DFT results

Task: estimate the r²SCAN result for WAu2O4 in P-1, No. 2 (element: W).
Answer: average W 4f7/2 screening shift 0.87 eV